Relaxed structures from a DFT study of Si2H6 adsorbed on fluorinated rutile TiO2(110), with 5.2 terminal F and 5.2 bridging F per nm²

They can include metastable forms and reference structures, such as a clean host or a free molecule. Learned potentials proposed many of the starting structures, and made any amorphous part.

A slab (F12H18O72Si2Ti36), relaxed in r2SCAN+rVV10 with the first 54 atoms held:
140
Lattice="10.9719 0 0 3.3121 10.4601 0 0 0 32" pbc="T T F"
H 0.694 0.504 5
H 3.074 2.247 5
H 5.455 3.991 5
H 7.835 5.734 5
H 10.216 7.477 5
H 12.597 9.221 5
H 6.2 1.511 5.433
O 2.484 1.582 5.391
O 4.865 3.325 5.391
H 8.581 3.255 5.433
H 10.962 4.998 5.433
O 7.245 5.068 5.391
H 2.371 6.741 5.433
O 9.626 6.812 5.391
H 4.751 8.485 5.433
O 12.007 8.555 5.391
H 7.132 10.228 5.433
O 3.415 10.299 5.391
O 6.676 0.872 6.001
O 9.057 2.615 6.001
O 11.438 4.358 6.001
O 2.846 6.102 6.001
O 5.227 7.845 6.001
O 7.608 9.588 6.001
Ti 0 0 7.27
Ti 5.486 0 7.27
O 9.032 0.152 7.27
O 4.321 1.591 7.27
Ti 2.381 1.743 7.27
Ti 7.867 1.743 7.27
O 11.413 1.895 7.27
O 6.701 3.335 7.27
Ti 4.761 3.487 7.27
Ti 10.247 3.487 7.27
O 2.821 3.639 7.27
O 9.082 5.078 7.27
Ti 1.656 5.23 7.27
Ti 7.142 5.23 7.27
O 5.202 5.382 7.27
O 11.463 6.821 7.27
Ti 4.037 6.973 7.27
Ti 9.523 6.973 7.27
O 7.583 7.125 7.27
O 2.871 8.565 7.27
Ti 6.417 8.717 7.27
Ti 11.903 8.717 7.27
O 9.963 8.869 7.27
O 5.252 10.308 7.27
O 6.676 0.872 8.538
O 9.057 2.615 8.538
O 11.438 4.358 8.538
O 2.846 6.102 8.538
O 5.227 7.845 8.538
O 7.608 9.588 8.538
O 2.405 1.736 9.28
O 4.784 3.478 9.28
O 7.165 5.222 9.279
O 9.546 6.965 9.279
O 11.928 8.709 9.279
O 3.336 10.453 9.279
O 8.618 0.724 10.532
Ti 6.676 0.851 10.499
O 4.759 0.999 10.542
O 10.999 2.467 10.531
Ti 9.055 2.597 10.498
O 7.14 2.742 10.542
O 2.408 4.21 10.531
Ti 11.438 4.337 10.498
O 9.521 4.486 10.541
O 4.788 5.954 10.531
Ti 2.847 6.08 10.498
O 11.902 6.228 10.542
O 7.169 7.697 10.533
Ti 5.225 7.828 10.499
O 3.31 7.972 10.542
O 9.55 9.44 10.53
Ti 7.609 9.567 10.499
O 5.691 9.716 10.541
Ti 1.154 0.824 10.571
Ti 3.539 2.568 10.57
Ti 5.918 4.314 10.574
Ti 8.298 6.056 10.572
Ti 10.679 7.796 10.574
Ti 13.057 9.541 10.574
O 2.396 1.735 11.823
O 4.774 3.481 11.82
O 7.156 5.222 11.82
O 9.536 6.968 11.82
O 11.916 8.71 11.82
O 3.326 10.454 11.82
O 6.686 0.861 12.521
O 9.072 2.607 12.52
O 11.45 4.349 12.522
O 2.858 6.091 12.52
O 5.24 7.838 12.521
O 7.62 9.581 12.524
Ti 5.451 0.056 13.719
Ti 7.831 1.799 13.708
Ti 10.211 3.543 13.715
Ti 12.592 5.286 13.712
Ti 4.002 7.028 13.711
Ti 6.381 8.773 13.715
O 9.025 0.169 13.795
O 4.357 1.558 13.784
O 11.407 1.914 13.801
O 6.733 3.298 13.776
O 2.814 3.656 13.797
O 9.116 5.043 13.776
O 5.197 5.402 13.794
O 11.497 6.787 13.777
O 7.577 7.143 13.801
O 2.905 8.529 13.778
O 9.957 8.886 13.804
O 5.285 10.273 13.784
Ti 10.943 0.044 13.902
Ti 2.351 1.791 13.892
Ti 4.734 3.531 13.9
Ti 7.113 5.276 13.903
Ti 9.495 7.018 13.905
Ti 11.876 8.762 13.907
F 6.697 0.863 15.017
F 9.067 2.607 15.018
F 11.45 4.351 15.02
F 2.86 6.093 15.018
F 5.239 7.83 15.017
F 7.62 9.576 15.02
F 2.422 1.712 15.652
F 4.793 3.471 15.652
F 7.178 5.186 15.654
F 9.559 6.931 15.657
F 11.941 8.68 15.658
F 3.332 10.426 15.653
H 5.001 0.973 17.044
H 5.592 9.401 17.269
H 1.11 0.86 18.143
Si 4.283 1.172 18.328
Si 5.585 10.424 18.346
H 4.031 2.623 18.506
H 5.177 0.709 19.421
H 5.421 9.719 19.644

A slab (F12H18O72Si2Ti36), relaxed in r2SCAN+rVV10 with the first 54 atoms held:
140
Lattice="10.9719 0 0 3.3121 10.4601 0 0 0 32" pbc="T T F"
H 0.694 0.504 5
H 3.074 2.247 5
H 5.455 3.991 5
H 7.835 5.734 5
H 10.216 7.477 5
H 12.597 9.221 5
H 6.2 1.511 5.433
O 2.484 1.582 5.391
O 4.865 3.325 5.391
H 8.581 3.255 5.433
H 10.962 4.998 5.433
O 7.245 5.068 5.391
H 2.371 6.741 5.433
O 9.626 6.812 5.391
H 4.751 8.485 5.433
O 12.007 8.555 5.391
H 7.132 10.228 5.433
O 3.415 10.299 5.391
O 6.676 0.872 6.001
O 9.057 2.615 6.001
O 11.438 4.358 6.001
O 2.846 6.102 6.001
O 5.227 7.845 6.001
O 7.608 9.588 6.001
Ti 0 0 7.27
Ti 5.486 0 7.27
O 9.032 0.152 7.27
O 4.321 1.591 7.27
Ti 2.381 1.743 7.27
Ti 7.867 1.743 7.27
O 11.413 1.895 7.27
O 6.701 3.335 7.27
Ti 4.761 3.487 7.27
Ti 10.247 3.487 7.27
O 2.821 3.639 7.27
O 9.082 5.078 7.27
Ti 1.656 5.23 7.27
Ti 7.142 5.23 7.27
O 5.202 5.382 7.27
O 11.463 6.821 7.27
Ti 4.037 6.973 7.27
Ti 9.523 6.973 7.27
O 7.583 7.125 7.27
O 2.871 8.565 7.27
Ti 6.417 8.717 7.27
Ti 11.903 8.717 7.27
O 9.963 8.869 7.27
O 5.252 10.308 7.27
O 6.676 0.872 8.538
O 9.057 2.615 8.538
O 11.438 4.358 8.538
O 2.846 6.102 8.538
O 5.227 7.845 8.538
O 7.608 9.588 8.538
O 2.393 1.729 9.296
O 4.787 3.482 9.295
O 7.172 5.229 9.308
O 9.54 6.964 9.323
O 11.923 8.709 9.324
O 3.321 10.444 9.309
Ti 3.589 2.607 10.401
Ti 1.112 0.793 10.529
Ti 6.688 0.867 10.478
O 4.75 1.016 10.543
O 11.008 2.461 10.54
Ti 9.071 2.605 10.48
O 7.135 2.754 10.549
O 2.42 4.198 10.536
Ti 11.452 4.347 10.481
Ti 6.067 4.421 10.528
O 4.796 5.946 10.539
Ti 2.861 6.092 10.482
Ti 5.24 7.835 10.481
Ti 10.731 7.839 10.531
O 9.551 9.443 10.55
Ti 7.617 9.581 10.479
O 5.686 9.726 10.549
O 8.62 0.722 10.555
O 9.521 4.492 10.564
O 11.903 6.232 10.559
O 7.174 7.697 10.555
O 3.308 7.977 10.564
Ti 8.397 6.127 10.671
Ti 13.066 9.547 10.673
O 2.409 1.743 11.834
O 4.766 3.47 11.833
O 0.025 0.003 11.856
O 7.146 5.217 11.855
O 9.541 6.971 11.864
O 11.914 8.71 11.865
O 6.68 0.875 12.531
O 9.075 2.605 12.537
O 11.461 4.339 12.534
O 2.871 6.083 12.535
O 5.241 7.834 12.538
O 7.612 9.593 12.533
Ti 2.391 1.733 13.615
Ti 4.781 3.485 13.614
Ti 7.898 1.714 13.724
Ti 10.251 3.502 13.73
Ti 1.668 5.228 13.728
Ti 4.035 6.985 13.733
Ti 6.446 8.683 13.73
Ti 8.823 10.434 13.716
O 9.039 0.179 13.84
O 9.106 5.037 13.839
O 11.499 6.787 13.833
O 7.569 7.136 13.838
O 2.915 8.54 13.843
O 9.957 8.889 13.829
O 4.34 1.577 13.896
O 11.448 1.92 13.878
O 6.7 3.295 13.871
O 2.831 3.638 13.864
O 5.182 5.365 13.876
O 5.302 10.308 13.875
Ti 0.037 0.009 14.003
Ti 7.137 5.206 14
Ti 9.541 6.962 13.959
Ti 11.921 8.707 13.961
F 6.686 0.856 15.054
F 9.069 2.609 15.056
F 11.457 4.355 15.059
F 2.857 6.09 15.061
F 5.243 7.838 15.057
F 7.627 9.582 15.059
F 9.533 6.968 15.719
F 11.914 8.719 15.721
F 0.026 0.004 15.764
F 7.151 5.214 15.761
F 2.572 1.847 15.992
F 4.635 3.363 15.962
Si 3.886 2.238 16.841
H 4.738 1.057 16.961
H 7.009 2.726 17.31
H 8.539 0.849 17.36
Si 8.157 2.113 18.026
H 9.288 3.068 18.033
H 3.434 2.884 18.075
H 7.737 1.832 19.422

A slab (F12H18O72Si2Ti36), relaxed in r2SCAN+rVV10 with the first 54 atoms held:
140
Lattice="10.9719 0 0 3.3121 10.4601 0 0 0 32" pbc="T T F"
H 0.694 0.504 5
H 3.074 2.247 5
H 5.455 3.991 5
H 7.835 5.734 5
H 10.216 7.477 5
H 12.597 9.221 5
H 6.2 1.511 5.433
O 2.484 1.582 5.391
O 4.865 3.325 5.391
H 8.581 3.255 5.433
H 10.962 4.998 5.433
O 7.245 5.068 5.391
H 2.371 6.741 5.433
O 9.626 6.812 5.391
H 4.751 8.485 5.433
O 12.007 8.555 5.391
H 7.132 10.228 5.433
O 3.415 10.299 5.391
O 6.676 0.872 6.001
O 9.057 2.615 6.001
O 11.438 4.358 6.001
O 2.846 6.102 6.001
O 5.227 7.845 6.001
O 7.608 9.588 6.001
Ti 0 0 7.27
Ti 5.486 0 7.27
O 9.032 0.152 7.27
O 4.321 1.591 7.27
Ti 2.381 1.743 7.27
Ti 7.867 1.743 7.27
O 11.413 1.895 7.27
O 6.701 3.335 7.27
Ti 4.761 3.487 7.27
Ti 10.247 3.487 7.27
O 2.821 3.639 7.27
O 9.082 5.078 7.27
Ti 1.656 5.23 7.27
Ti 7.142 5.23 7.27
O 5.202 5.382 7.27
O 11.463 6.821 7.27
Ti 4.037 6.973 7.27
Ti 9.523 6.973 7.27
O 7.583 7.125 7.27
O 2.871 8.565 7.27
Ti 6.417 8.717 7.27
Ti 11.903 8.717 7.27
O 9.963 8.869 7.27
O 5.252 10.308 7.27
O 6.676 0.872 8.538
O 9.057 2.615 8.538
O 11.438 4.358 8.538
O 2.846 6.102 8.538
O 5.227 7.845 8.538
O 7.608 9.588 8.538
O 2.394 1.728 9.295
O 4.788 3.481 9.295
O 7.172 5.228 9.308
O 9.541 6.963 9.324
O 11.924 8.708 9.324
O 3.322 10.442 9.309
Ti 3.589 2.607 10.4
Ti 1.112 0.792 10.53
Ti 6.689 0.866 10.48
O 4.75 1.015 10.544
O 11.009 2.46 10.537
Ti 9.071 2.605 10.481
O 2.42 4.197 10.534
Ti 11.452 4.345 10.482
Ti 6.067 4.42 10.527
O 4.796 5.945 10.537
Ti 2.862 6.091 10.481
Ti 5.242 7.834 10.481
Ti 10.729 7.836 10.528
O 9.552 9.442 10.549
Ti 7.618 9.581 10.479
O 8.621 0.721 10.553
O 7.135 2.753 10.55
O 9.521 4.492 10.565
O 11.903 6.231 10.56
O 7.175 7.697 10.553
O 3.309 7.977 10.565
O 5.687 9.726 10.55
Ti 8.396 6.126 10.675
Ti 13.068 9.547 10.67
O 2.408 1.744 11.833
O 4.766 3.47 11.832
O 0.024 0.004 11.855
O 7.146 5.218 11.855
O 9.54 6.973 11.865
O 11.915 8.709 11.866
O 6.683 0.871 12.533
O 9.077 2.602 12.537
O 11.462 4.332 12.534
O 2.874 6.079 12.533
O 5.247 7.83 12.537
O 7.617 9.59 12.534
Ti 2.39 1.733 13.614
Ti 4.782 3.483 13.613
Ti 7.901 1.714 13.729
Ti 10.249 3.499 13.734
Ti 1.668 5.225 13.723
Ti 4.036 6.984 13.731
Ti 6.447 8.683 13.731
Ti 8.824 10.436 13.72
O 9.036 0.173 13.847
O 9.107 5.035 13.838
O 11.498 6.782 13.821
O 7.572 7.135 13.843
O 2.921 8.538 13.83
O 9.963 8.89 13.843
O 4.339 1.576 13.893
O 11.448 1.916 13.88
O 6.701 3.295 13.867
O 2.833 3.636 13.865
O 5.182 5.362 13.878
Ti 11.923 8.702 13.946
O 5.303 10.306 13.871
Ti 0.038 0.006 14.003
Ti 7.136 5.205 14.001
Ti 9.542 6.961 13.963
F 6.679 0.874 15.055
F 9.07 2.606 15.056
F 11.459 4.354 15.058
F 2.855 6.091 15.057
F 5.242 7.837 15.056
F 7.625 9.583 15.06
F 9.544 6.956 15.723
F 11.95 8.676 15.714
F 7.149 5.206 15.761
F 3.343 10.45 15.764
F 2.557 1.842 15.978
F 4.632 3.354 15.977
Si 3.843 2.257 16.856
H 4.697 1.083 17.03
H 9.684 9.476 17.214
H 8.281 0.519 17.384
H 3.35 2.934 18.057
Si 10.722 10.029 18.113
H 11.525 8.938 18.707
H 6.724 0.31 19.206

A slab (F12H18O72Si2Ti36, net moment 2 μB), relaxed in r2SCAN+rVV10 with the first 54 atoms held:
140
Lattice="10.9719 0 0 3.3121 10.4601 0 0 0 32" pbc="T T F"
H 0.694 0.504 5
H 3.074 2.247 5
H 5.455 3.991 5
H 7.835 5.734 5
H 10.216 7.477 5
H 12.597 9.221 5
H 6.2 1.511 5.433
O 2.484 1.582 5.391
O 4.865 3.325 5.391
H 8.581 3.255 5.433
H 10.962 4.998 5.433
O 7.245 5.068 5.391
H 2.371 6.741 5.433
O 9.626 6.812 5.391
H 4.751 8.485 5.433
O 12.007 8.555 5.391
H 7.132 10.228 5.433
O 3.415 10.299 5.391
O 6.676 0.872 6.001
O 9.057 2.615 6.001
O 11.438 4.358 6.001
O 2.846 6.102 6.001
O 5.227 7.845 6.001
O 7.608 9.588 6.001
Ti 0 0 7.27
Ti 5.486 0 7.27
O 9.032 0.152 7.27
O 4.321 1.591 7.27
Ti 2.381 1.743 7.27
Ti 7.867 1.743 7.27
O 11.413 1.895 7.27
O 6.701 3.335 7.27
Ti 4.761 3.487 7.27
Ti 10.247 3.487 7.27
O 2.821 3.639 7.27
O 9.082 5.078 7.27
Ti 1.656 5.23 7.27
Ti 7.142 5.23 7.27
O 5.202 5.382 7.27
O 11.463 6.821 7.27
Ti 4.037 6.973 7.27
Ti 9.523 6.973 7.27
O 7.583 7.125 7.27
O 2.871 8.565 7.27
Ti 6.417 8.717 7.27
Ti 11.903 8.717 7.27
O 9.963 8.869 7.27
O 5.252 10.308 7.27
O 6.676 0.872 8.538
O 9.057 2.615 8.538
O 11.438 4.358 8.538
O 2.846 6.102 8.538
O 5.227 7.845 8.538
O 7.608 9.588 8.538
O 2.394 1.73 9.296
O 4.787 3.482 9.295
O 7.171 5.229 9.308
O 9.541 6.965 9.324
O 11.922 8.709 9.324
O 3.321 10.444 9.309
Ti 3.589 2.607 10.402
Ti 1.112 0.793 10.53
Ti 6.688 0.867 10.469
O 4.75 1.016 10.544
O 11.008 2.461 10.54
Ti 9.071 2.605 10.471
O 7.135 2.754 10.549
O 2.42 4.198 10.537
Ti 11.452 4.347 10.471
Ti 6.067 4.421 10.529
O 4.796 5.946 10.54
Ti 2.861 6.092 10.472
Ti 5.24 7.835 10.472
Ti 10.731 7.838 10.532
Ti 7.617 9.581 10.47
O 5.686 9.726 10.549
O 8.62 0.722 10.556
O 9.521 4.492 10.565
O 11.903 6.232 10.56
O 7.174 7.697 10.556
O 3.308 7.977 10.566
O 9.551 9.443 10.551
Ti 8.396 6.127 10.671
Ti 13.066 9.547 10.673
O 2.409 1.743 11.835
O 4.766 3.47 11.834
O 0.025 0.003 11.856
O 7.146 5.217 11.855
O 9.541 6.971 11.865
O 11.915 8.71 11.866
O 6.681 0.876 12.532
O 9.075 2.605 12.538
O 11.461 4.338 12.535
O 2.871 6.083 12.535
O 5.241 7.834 12.539
O 7.611 9.592 12.533
Ti 2.391 1.734 13.616
Ti 4.781 3.485 13.615
Ti 7.897 1.714 13.722
Ti 10.251 3.502 13.727
Ti 1.667 5.229 13.724
Ti 4.035 6.985 13.731
Ti 6.445 8.684 13.728
Ti 8.824 10.433 13.712
O 9.039 0.179 13.84
O 9.107 5.037 13.838
O 11.499 6.786 13.833
O 7.569 7.136 13.839
O 2.915 8.539 13.843
O 9.957 8.89 13.829
O 4.34 1.578 13.895
O 11.448 1.92 13.879
O 6.7 3.295 13.872
O 2.831 3.638 13.864
O 5.182 5.365 13.877
O 5.302 10.308 13.876
Ti 0.037 0.009 14.003
Ti 7.137 5.206 14
Ti 9.54 6.963 13.959
Ti 11.921 8.708 13.961
F 6.685 0.857 15.053
F 9.069 2.609 15.056
F 11.457 4.354 15.058
F 2.857 6.089 15.059
F 5.242 7.838 15.057
F 7.628 9.583 15.058
F 9.534 6.968 15.719
F 11.914 8.717 15.721
F 0.027 0.003 15.765
F 7.151 5.213 15.761
F 2.573 1.847 15.992
F 4.636 3.362 15.962
Si 3.887 2.237 16.841
H 4.739 1.056 16.96
H 7.008 2.727 17.306
H 8.538 0.849 17.358
Si 8.153 2.113 18.025
H 9.285 3.067 18.036
H 3.436 2.883 18.075
H 7.729 1.831 19.419
